[r2SCAN meta-GGA] BaSrIrH5 (P4/nmm): formation energy = -0.69 eV per atom
[DFT (PBE)] Y2Au2InBi (I-42d): formation energy = -0.79 eV per atom
[r2SCAN meta-GGA] YbHf2Ta3Ge3 (I4/mmm, #139): formation energy = -0.60 eV per atom
[r2SCAN meta-GGA] MoB2 (P63/mmc, #194): formation energy = -0.34 eV per atom; vs lab value: MoB2 (phase not stated): formation enthalpy -23 kcal/mol, or -0.332 eV/atom (298 K)
[DFT (PBE)] Y2WO6 (P21): formation energy = -3.04 eV per atom; vs lab value: Y2WO6 (P2/c): formation enthalpy -2929 kJ/mol
[DFT (PBE)] wurtzite-derived Zn2SbN3 (Cmc21, #36): formation energy = 0.18 eV per atom
[r2SCAN+rVV10] Y2Mg3PdSb4 (P-3m1, #164): formation energy = -0.82 eV per atom
[r2SCAN+D4] VBr5 (C2/m, #12): formation energy = -0.76 eV per atom
[r2SCAN+rVV10] Cs2UBr6 (I4/mmm, #139): formation energy = -1.88 eV per atom
[r2SCAN+rVV10] Ag2TeS3 (P-1, #2): formation energy = -0.07 eV per atom
[r2SCAN meta-GGA] Mn3SnBi2 (P63/mmc, #194): formation energy = -0.03 eV per atom
[HSE06 hybrid DFT] Sr2ZnTeO6 (C2/m): formation energy = -2.05 eV per atom
[r2SCAN meta-GGA] CsH (I41/amd, #141): formation energy = -0.15 eV per atom; vs lab value: CsH (NaCl type, Fm-3m): formation enthalpy -11.92 kcal/mol
[r2SCAN+rVV10] LiVO2F2 (I41md, #109): formation energy = -2.85 eV per atom
[r2SCAN+D4] Li2IrH7 (P-42m, #111): formation energy = -0.34 eV per atom
[r2SCAN+U] dolomite-type SrSn(BO3)2: formation energy = -2.71 eV per atom
[r2SCAN meta-GGA] RbMnBr3 (P63/mmc, #194): formation energy = -1.57 eV per atom
[r2SCAN meta-GGA] CsMnF4 (P4/n, #85): formation energy = -3.02 eV per atom
[r2SCAN meta-GGA] HfTaCo2 (Fm-3m, #225): formation energy = -0.27 eV per atom
[r2SCAN meta-GGA] K2Cu3ScO6 (R-3m): formation energy = -1.59 eV per atom
[r2SCAN+rVV10] Rb4BaU3O12 (Fmm2, #42), non-spin-polarized: formation energy = -3.00 eV per atom
[r2SCAN+U] Sr2TiTaO6 (P-1, #2): formation energy = -3.41 eV per atom
[r2SCAN meta-GGA] orthorhombic FeTe2, non-spin-polarized: formation energy = -0.07 eV per atom; vs lab value: FeTe2 (Pnnm): formation enthalpy -17.2 kcal/mol (298 K)
[DFT (PBEsol)] V3WMn8Al2Si2 (P4/mmm, #123): formation energy = -0.38 eV per atom